Calculated properties

1. Ge1 Ir2 P2 Si1 (space group Pm), 1 + 1 superlattice: r2SCAN V/N 15.6 A^3/atom
2. Ca2 Ge1 N2 Rh2 Si1 (space group P21/m), 2 + 2 superlattice: PET-OMat-S (machine-learned potential) V/N 16.4 A^3/atom